cubic Sr2CoH6 (space group #225), (111) surface, 4.3 Å slab / DFT-PBEsol / E_vac − EF: 1.29 eV
HfZrN2Br2 (space group Pmm2) / PBE+D3(BJ) / cell length a: 3.578 Å / length of lattice vector b: 4.106 Å / c lattice constant: 8.643 Å / density: 5.984 g/cm3 / mean nearest-neighbour (NN) spacing: 2.334 Å / Zr–neighbour distance averaged over the 4 closest atoms: 2.142 Å
orthorhombic SiO2 (space group #46), neutral Si vacancy defect, supercell of 36 atoms / r2SCAN+D3(BJ)-ATM / calculated width of the largest electronic gap close to EF: 3.756 eV / calculated energy separation between the highest filled and lowest empty states: 0.726 eV [measured: undoped SiO2 (amorphous, fused silica): band gap = 9.0 eV (298 K)]
monoclinic Pb4SSe2Te (space group #8), freestanding sheet, 2 layers thick / rev-vdW-DF2 / mean nearest-neighbour (NN) spacing: 2.839 Å / out-of-plane distance between the outermost atoms: 9.178 Å / average interlayer spacing: 6.051 Å
hexagonal AgAl (space group #187), (11-20) surface, 8.8 Å slab / revPBE+D3(BJ) (remark: doubtful) / D(E) averaged from about 0.2 eV below to about 0.2 eV above EF: 0.417 states/eV per atom
cubic Ge3N4 (space group #220), neutral interstitial N, supercell of 28 atoms / DFT-PBE / cell spin magnetic moment: 1 μB / maximum spin magnetic moment on a single atom: 0.170 μB
monoclinic TiGe2O6 (space group #5), (001) surface, 11.7 Å slab / DFT-HSE06 / calculated band gap: 5.85 eV
hexagonal GaP, (11-20) surface, 5.7 Å slab / DFT-PBE / CBM depth below vacuum: 4.48 eV [measured: GaP (cubic, F-43m): electron affinity = 4 eV]
orthorhombic TiNiSi2 (space group #31), (100) surface, 7.6 Å slab / DFT-PBEsol / D(E) averaged from about 0.2 eV below to about 0.2 eV above EF: 0.466 states/eV per atom
hexagonal TaGeC2 (space group #186), (10-10) surface, 14.1 Å slab / r2SCAN+rVV10 / D(E) averaged from about 0.2 eV below to about 0.2 eV above EF: 0.204 states/eV per atom
hexagonal InS (space group #187), freestanding sheet, 1 monolayer / PET-MAD-S 1.6+D3(BJ) (machine-learned potential) / formation enthalpy: -0.70 eV/atom
monoclinic PtNi3Ge2Si2 (space group #6), Cu at the Ni position (site 6 of 6), Cu doping level: 16.7% / RPBE / D(E) averaged from about 0.4 eV below to about 0.4 eV above EF: 0.324 states/eV per atom
monoclinic Zr2SnMoTe8 (space group #10) / rVV10 (remark: not the ground state) / volume: 31.4 Å³/atom
Pb3S2Se (space group I4/mmm), (110) surface, 9.0 Å film / PBE0@PBE / CBM depth below vacuum: 3.04 eV
rhombohedral InSb3Te6 (space group #160), As at the Te position (site 2 of 6), substituted fraction x = 1/24 / r2SCAN+D3(BJ) / cell length a: 4.248 Å / c lattice constant: 61.12 Å / avg. dopant–NN distance (3 neighbors): 2.745 Å / volumetric strain based on volume per atom: -1.501 %
NaLi2Sc3N3Cl3 (space group Cm), (010) surface, 15.0 Å film / DFT-r2SCAN / E_surf: 1.06 J/m²